When AlH2(Me-amd) adsorbed on Co(0001) (Me-amd: N,N'-dimethylacetamidinate) is calculated with detailed balance with unit sticking on r²SCAN+rVV10//rev-vdW-DF2 (remark: the same calculation in rev-vdW-DF2 missed its lab check on binding energies), the base-10 logarithm of the desorption rate constant in s⁻¹ at 200 °C is -6.2, the base-10 logarithm of the desorption rate constant in s⁻¹ at 300 °C is -1.7 and the base-10 logarithm of the desorption rate constant in s⁻¹ at 400 °C is 1.4.
When a Ta atom (bonded to 4 O at 1.88 to 2.01 Å and 1 N at 2.15 Å; 2.3 Å into the amorphous Ta2O5 from the electrode's outer plane) in a stack of amorphous Ta2O5 capacitor with TiN(001) electrodes is calculated with r²SCAN ΔSCF (remark: atoms' shifts narrowly missed their lab check; one small model of the interface; a final state screened by an electron from the metal, up to 1 eV under the poorly screened one; the oxide's binding energies are probably too high), the Ta 4f BE shift vs. TaF5(g) (solid from EF, gas from E_vac) is -10.59 eV.
We ran rev-vdW-DF2 on the band of the antisymmetric N-H stretch of NH2 bonded to Hf (2 modes per cell) at the reacting site after the step N-H* + N-Hf(NH2)3* → (N)2Hf(NH2)2* + NH3 (earlier: HfCl4 binds at N-H and loses Cl as HCl, then NH3 replaces the grafted group's Cl with NH2, releasing HCl (three times)) on AlN(10-10) fully covered with Al–NH2 and N–H groups (one adsorbate per top-layer Al or N) (in-plane cell area of 0.9 nm²) (remark: the product may have lower forms) and found that its intensity-weighted band center in the harmonic approximation is 3462 cm^-1.
When the band of the O-H stretch of OH bonded to Ti (one mode per cell) on hydroxylated anatase TiO2(001), with 4.7 terminal OH per nm² (in-plane cell area of 1.3 nm²) is calculated with PBEsol (remark: not checked against measurements; the real surface's full reconstruction is left out), the per-cell infrared absorption intensity for light polarized normal to the surface is 80 km/mol.
When the gas-phase insertion pathway from Ti(CH3)Cl3 + SiCl2 to Ti(SiCl3)(CH3)Cl2 is calculated with r²SCAN-D4 on a saddle from the learned potential OrbMol-v2 (remark: not checked against measurements; DFT didn't confirm this saddle), the singlet transition-state energy without ZPE relative to the free reactants is -26.8 kJ/mol.
We ran transition-state theory with Eckart tunneling on ωB97M-V//ωB97X-D3(BJ) on the gas-phase protolysis Ru(CH3)Cp(CO)2 + CH3OH → Ru(CH3O)Cp(CO)2 + CH4 (remark: this method missed its lab check on rates) and found that its high-pressure-limit log₁₀(reaction efficiency per collision) at 100 °C is -26.6, its high-pressure-limit log₁₀(reaction efficiency per collision) at 200 °C is -22.2, its high-pressure-limit log₁₀(reaction efficiency per collision) at 300 °C is -19.3 and its high-pressure-limit log₁₀(reaction efficiency per collision) at 400 °C is -17.3.
We ran LAK on r²SCAN geometries on an O atom (bonded to 1 In and 3 Zn; 3.13 Å from the defect) at interstitial H (charge -1; as H on metal; nearest metals Zn at 1.9 Å, In at 1.9 Å, Zn at 1.9 Å, Zn at 3.2 Å and Zn at 3.2 Å) in amorphous In-Zn oxide (In:Zn = 1:2) (remark: such values missed their lab check; a learned potential made the glass; usually not the lowest form at this charge; includes a lasting rearrangement of the glass; the sign means little, as η is near 1) and found that its electric quadrupole coupling constant C_Q of the O-17 nucleus is -2.55 MHz.
When N on O's site next to Y on Hf's site in monoclinic HfO2 in P21/c (charge -1, spin 1/2, on the O site with 4 Hf at a mean 2.20 Å, about C1 symmetry, nucleus: Y with 6 O at 2.14 to 2.32 Å and 1 N at 2.45 Å, part of the defect, 2.45 Å from the atom with the most spin) is calculated with r²SCAN on HSE06 geometries (remark: this charge is never the stable one; the isotropic part lacks core polarization), the ⁸⁹Y Fermi contact coupling a_iso is -16.1 MHz and the axial component b of the ⁸⁹Y hyperfine tensor (where A∥ = a + 2b) is -6.35 MHz.
When the (F_O–Ga_Mg) defect complex in periclase (magnesium oxide) (charge 0, atom: F with 5 Mg at 1.86 to 2.22 Å, part of the defect) is calculated with PBEsol ΔSCF on r²SCAN geometries (remark: such values missed their lab check, which had only other elements), the F 1s core-level binding energy shift relative to substitutional F on the O site in charge state +1 is -1.63 eV.
We ran CCSD(T) with measured sublimation enthalpies on the reaction Rh(hfac)(CO)2(g) + 9/2 H2(g) + 3/2 O2(g) → Rh(s) + CF3CHO(g) + CO2(g) + 3 CO(g) + CH4(g) + H2O(g) + 3 HF(g) (hfac: hexafluoroacetylacetonate) and found that its enthalpy change of the reaction at 298 K is -8.01 eV.
When the reaction Ir(hfac)(CO)2(g) + 5/4 N2H4(g) → Ir(s) + CF3CHO(g) + 2 HCN(g) + 3 CO(g) + 1/4 N2(g) + 3 HF(g) (hfac: hexafluoroacetylacetonate) is calculated with CCSD(T) with measured sublimation enthalpies, the enthalpy change of the reaction at 298 K is 1.09 eV.
We ran r²SCAN ΔSCF on a-InZnO (In:Zn = 1:5) (non-defective cell, melt-quench realization 5) (remark: such values missed their lab check; a learned potential made the glass) and found that its mean O 1s − In 3d core-level binding energy difference minus that of crystalline In2O3 is 0.03 eV and its mean O 1s − Zn 2p core-level binding energy difference minus that of crystalline ZnO is -0.42 eV.
When Sn impurity at the Ru(0001)/Ti(0001) CSL interface (solute coverage 1 atom per 1.01 nm², 16:13 coincidence cell, 13.9° rotation, Ti strained 2.2% and 2.2%) is calculated with r²SCAN (remark: this method missed its lab check; an idealized interface, with no sites tried inside the Ti; the conductor would break within itself first), the solute-induced change in the work of separation per solute atom in the Rice-Wang model, solute on the Ru side after fracture (negative = embrittling) is -1.89 eV and the ΔW_sep (solute on the Ru fracture surface) is -0.30 J m⁻².
We ran G0W0@ωB97X-D3(BJ)//ωB97X-D3(BJ) on gaseous Co(CO)(NO)(OH2) (name: aqua(carbonyl)(nitrosyl)cobalt) (remark: not checked against measurements; spin-contaminated) and found that its binding energy of occupied level 19 counted down from the HOMO, degenerate levels counted once is 33.5 eV and its binding energy of occupied level 20 counted down from the HOMO, degenerate levels counted once is 34.5 eV.
We ran r²SCAN on Ni_Al in rhombohedral perovskite lanthanum aluminate (lowest-energy configuration for each charge state) (remark: rough, as the host's stress is far from linear; the supercell may bias an open shell's anisotropy; not checked against measurements) and found that its lowest principal elastic dipole moment at charge 0 (positive sign: defect expands the lattice) is 1.0 eV, its second-largest principal component of the elastic dipole tensor for charge state 0 (positive if the defect expands the lattice) is 2.5 eV and its largest principal value of the elastic dipole tensor in charge state 0 (positive for lattice expansion) is 5.5 eV.
We ran rev-vdW-DF2 on the band of the Ti-O stretch of O bonded to Mo and Ti (the lower in wavenumber of 2 such; one mode per cell) at the reacting site after the step MoO2Cl2 → MoO2Cl* + Cl* on bare (100) facet of TiN (in-plane cell area of 1.2 nm²) (remark: the product may have lower forms) and found that its mean internuclear distance r of the bonds taking part in the stretch is 2.022 Å.